First-principles data

Formula & Symmetry & System & Functional & Remark & Result \\
\hline
B1 magnesium oxide & - & Rh replacing Mg (RhMg), total spin moment of 1 μB in the +2 charge state and 0 μB in the +1 charge state & r2SCAN & such values missed their lab check & effective phonon energy (charge +2, along the +2/+1 configuration coordinate) 71 meV; relaxation energy (charge +1, from the geometry of charge +2) 0.97 eV; Huang Rhys factor (charge +1, from the geometry of charge +2) 12; effective phonon energy (charge +1, along the +2/+1 configuration coordinate) 73 meV; emission width at 0 K (electron capture at charge +2) 0.67 eV \\
wurtzite gallium nitride & P6₃mc & Sc-F pair (Sc_Ga–Fᵢ), total spin moment of 1 μB in the 0 charge state and 0 μB in the -1 charge state & HISS & one charge is never the lowest (negative U); one vibration describes it poorly; such values missed their lab check & effective phonon energy (charge 0, along the 0/-1 configuration coordinate) 22 meV; Huang Rhys factor (charge -1, from the geometry of charge 0) 50; effective phonon energy (charge -1, along the 0/-1 configuration coordinate) 41 meV; emission width at 0 K (electron capture at charge 0) 0.43 eV \\
alpha-quartz silica & P3₂21 & Hf-F pair (Hf_Si–Fᵢ), spin state with total moment 0 μB for defect charge +1 and 1 μB for defect charge 0, metastable form of the defect at charge +1 & HSE06 & the same atoms are lower as another defect; one vibration describes it poorly; such values missed their lab check & effective phonon energy (charge +1, along the +1/0 configuration coordinate) 35 meV; Huang Rhys factor (charge 0, from the geometry of charge +1) 170; effective phonon energy (charge 0, along the +1/0 configuration coordinate) 25 meV; emission width at 0 K (electron capture at charge +1) 1.13 eV \\
cubic zinc telluride (ZnTe) & F4̄3m & H in an interstitial position (Hᵢ), total spin moment of 1 μB in the 0 charge state and 0 μB in the -1 charge state & HSE06 & one charge is never the lowest (negative U); one vibration describes it poorly; such values missed their lab check & effective phonon energy (charge 0, along the 0/-1 configuration coordinate) 17 meV; Huang Rhys factor (charge -1, from the geometry of charge 0) 84; effective phonon energy (charge -1, along the 0/-1 configuration coordinate) 20 meV \\
cubic calcium fluoride (CaF₂) & Fm3̄m & Na replacing Ca (NaCa), total spin moment of 2 μB in the +1 charge state and 1 μB in the 0 charge state & HSE06 & such values missed their lab check & effective phonon energy (charge +1, along the +1/0 configuration coordinate) 41 meV; relaxation energy (charge 0, from the geometry of charge +1) 3.02 eV; Huang Rhys factor (charge 0, from the geometry of charge +1) 83; effective phonon energy (charge 0, along the +1/0 configuration coordinate) 34 meV \\
monoclinic zirconia & - & Cd replacing Zr (CdZr), total spin moment of 2 μB in the +2 charge state and 1 μB in the +1 charge state & r2SCAN & the same atoms are lower as another defect; one charge would lose its carrier to a band; depends on the cell's size; such values missed their lab check & effective phonon energy (charge +2, along the +2/+1 configuration coordinate) 28 meV; relaxation energy (charge +1, from the geometry of charge +2) 0.32 eV; Huang Rhys factor (charge +1, from the geometry of charge +2) 4.6; effective phonon energy (charge +1, along the +2/+1 configuration coordinate) 34 meV; emission width at 0 K (electron capture at charge +2) 0.38 eV \\
zinc-blende GaAs & F-43m & Ga on As's site next to interstitial H, net spin 1 μB at charge 0 and 0 μB at charge -1 & r2SCAN & such values missed their lab check & effective phonon energy (charge 0, along the 0/-1 configuration coordinate) 15 meV; relaxation energy (charge -1, from the geometry of charge 0) 0.18 eV; Huang Rhys factor (charge -1, from the geometry of charge 0) 9.4; effective phonon energy (charge -1, along the 0/-1 configuration coordinate) 19 meV; emission width at 0 K (electron capture at charge 0) 0.15 eV \\